DFT results

## Sc3B5As7P (Pm, #6)
PBEsol results
mean As NN distance: 2.063 angstrom
mean P NN distance: 1.954 angstrom

## Sc3B5As8 (Pm, #6)
PBEsol results
mean As NN distance: 2.063 angstrom